1. zinc-blende BeS, antimony-for-beryllium substitution, 1 out of 16: DFT-PBEsol (remark: doubtful: the moment doesn't fit the electron count, so bands are partly filled on this k-mesh) net spin moment of the cell 0.778 μB, largest spin moment on one atom 0.110 μB
2. Br₄CaLi₂ (C2/m, no. 12): DFT-HSE06 mean electron effective mass 0.37 m_e
3. Cd₅Hg₂Te₇ (Cm, no. 8), selenium-for-tellurium substitution (site 3 of 7), 1 out of 21: BEEF-vdW calculated gap between filled and empty levels 0.120 eV
4. C₂NbV₂ (R3̄m, no. 166): HSE03 density of states within about 0.2 eV of the Fermi level 0.394 states/eV per atom
5. ordered Cs₀.₅Rb₀.₅CaH₃ (Fm3̄m, no. 225): r²SCAN-L hole mass (harmonic mean over directions) 1.196 m_e, energy of mixing from RbCaH3 and CsCaH3 in the Pm-3m structure 1.275 meV/atom
6. GeSi13C2 (Cm), neutral Si vacancy (site 4 of 10), 32-atom cell: DFT-r2SCAN (remark: doubtful: a label or description may not fit the structure that was computed) density of states within about 0.4 eV of the Fermi level 0.124 states/eV per atom
7. Ca2GaBi4 (I4/mmm): SCAN (remark: doubtful) density of states within about 0.4 eV of the Fermi level 0.415 states/eV per atom
8. CoGeNi, slab cut parallel to the (101̄0) plane, with a thickness of about 11 Å, orientation given in the ordered crystal's own axes: DFT-HSE06 calculated band gap 0.00 eV
9. CoGaNbRh (F4̄3m, no. 216), (1 1 0) surface plane, 8.6 Å thin film: DFT-HSE06 (remark: doubtful) work function 4.64 eV
10. Sn5Ge5Si6 (P1), neutral Sn vacancy (site 3 of 5), 32-atom cell, from the pure elements: rev-vdW-DF2 (remark: doubtful: it includes the strain energy of another functional's geometry) formation energy 0.64 eV
11. Sc₂Zn₂Zr₃ (R3m, no. 160), neutral vacancy on the zinc sublattice (next to 6 Sc, 3 Zn and 2 Zr), vs. pure elements, 28 atoms/cell: DFT-PBEsol formation energy 2.02 eV
12. A15 AlMo₃, zinc-for-molybdenum substitution, 1 out of 24: DFT-r2SCAN lattice constant a 4.947 Å, mean distance from the doped site to its 14 nearest neighbours 2.882 Å, change in volume per atom 0.065 %
13. In3BiTe4 (I4/mmm), neutral Bi-on-Te antisite (next to 1 Bi and 5 In), 32-atom cell: DFT-r2SCAN mean outward shift of the defect site's first shell of neighbours -0.026 Å, largest shift of a host atom 0.121 Å
14. InLi₂Mg (Fm3̄m, no. 225), nickel-for-lithium substitution, 1 out of 16: DFT-r2SCAN lattice constant a 6.622 Å, mean distance from the doped site to its 8 nearest neighbours 2.745 Å, change in volume per atom -2.301 %
15. CGaMnTi (P6₃mc, no. 186): DFT-r2SCAN density of states within about 0.4 eV of the Fermi level 0.567 states/eV per atom, spin polarisation near the Fermi level 16.97 %
16. Ag₂MgSe₄Sn (I4̄, no. 82), bismuth-for-tin substitution, 1 out of 4: r²SCAN+SOC (remark: doubtful: it includes the strain energy of another functional's geometry) substitution energy 1.45 eV
17. Ag₇In₃ (C2/m, no. 12): HISS calculated band gap 0.00 eV
18. Cr₃GaHfSe₈ (R3m, no. 160), neutral vacancy on the selenium sublattice (next to 3 Cr), 26-atom supercell: DFT-HSE06 (remark: doubtful: the moment doesn't fit the electron count, so bands are partly filled on this k-mesh) calculated gap between filled and empty levels 0.000 eV, net spin moment of the cell 19.75 μB, largest spin moment on one atom 3.555 μB
19. SrCuMnGe2 (I-4m2), (100) surface, 4.2 Å film: DFT-PBEsol work function 3.20 eV
20. Mo₂NiRh (Pmmm, no. 47), (1 1 0) surface plane, 11.0 Å thin film: PET-OMat-S (machine-learned potential) surface energy 2.25 J/m2
21. Ag₆La₅Sr (Cmmm, no. 65), (1 0 0) surface plane, 8.0 Å thin film: DFT-HSE06 density of states within about 0.2 eV of the Fermi level 0.789 states/eV per atom
22. Ag₄CaLaSi₄ (P4/mmm, no. 123), antimony-for-silicon substitution (site 1 of 2), 1 out of 16: DFT-r2SCAN lattice constant a 4.300 Å, lattice constant c 10.68 Å, mean distance from the doped site to its 5 nearest neighbours 2.784 Å, change in volume per atom 1.751 %
23. AsNpS (P4/nmm, no. 129), (1 0 0) surface plane, 5.7 Å thin film: DFT (LDA) work function 4.12 eV
24. Sr3MoO6 (R-3), neutral O vacancy (site 1 of 2), 40-atom cell: TASK net spin moment of the cell 1.994 μB, largest spin moment on one atom 0.853 μB
25. Cu₂O₃ (Fdd2, no. 43), (1 1 0) surface plane, 14.9 Å thin film: DFT-PBEsol electron affinity 6.88 eV
26. BeS₃Se₃Zn₅ (Cm, no. 8), tellurium-for-sulfur substitution (site 2 of 3), 1 out of 9: DFT-r2SCAN lattice constant a 16.90 Å, lattice constant b 3.871 Å, lattice constant c 7.762 Å, mean distance from the doped site to its 4 nearest neighbours 2.551 Å, change in volume per atom 2.209 %
27. AsMnRu₂ (P4/mmm, no. 123), neutral vacancy on the arsenic sublattice, vs. pure elements, 32 atoms/cell: DFT-r2SCAN formation energy 1.30 eV
28. SSe₇Sn₃Ta (Pm, no. 6), neutral interstitial oxygen atom, 24-atom supercell: rVV10 density of states within about 0.4 eV of the Fermi level 0.259 states/eV per atom
29. delta′-Ti2N (I41/amd), V substituting for Ti, 25% V: DFT-r2SCAN lattice constant c 8.644 Å, mean distance from the doped site to its 3 nearest neighbours 1.997 Å, change in volume per atom -3.760 %
30. AuGa₃Ni₄ (P4/mmm, no. 123), neutral vacancy on the gold sublattice, 32-atom supercell: DFT-r2SCAN largest shift of a host atom 0.107 Å
31. Cl₆CsInMn (P312, no. 149), (112̄0) surface plane, 9.8 Å thin film: optB88-vdW net magnetic moment 0.56 μB/atom
32. YbRu2Si2, (100) film, about 8 Å thick, with Fe for the outermost Ru: DFT-r2SCAN work function 4.01 eV